formula & space group & theory & average Cu-site bond length (12 nearest neighbors) [Å] \\
\hline
MoCu & P21/m & r²SCAN & 2.698 \\
Co₃Ag₂Cu & C2/m, no. 12 & GGA-PBEsol & 2.708 \\
copper dialuminide & P2/m, no. 10 & r²SCAN & 2.707 \\